Cu2O(SeO4) in C2/m, No. 12 by DFT-HSE06 => computed band gap 3.32 eV
Sr3CaMn2O8 in P4mm by DFT-HSE06 => computed band gap 2.39 eV